Calculated properties

compound; case; method; remark; ΔE_a,app (covered − clean), with gas-phase reference states [eV]
reaction Ir(Me-amd)(CO)2* + O* → Ir(CH3NC(CH3)NCH2)(CO)2* + OH* on Ir(111) precovered with 7.4 O per nm²; 1.61 nm² cell, Me-amd: N,N'-dimethylacetamidinate; rev-vdW-DF2; "this method missed its lab check on clean surfaces' barriers; the clean surface's cell may differ in width"; 1.53